1. walstromite (BaCa2Si3O9): r2SCAN average on-site harmonic force constant for barium 104 N/m, average on-site harmonic force constant for calcium 124 N/m, average on-site harmonic force constant for silicon 744 N/m, average on-site harmonic force constant for oxygen 304 N/m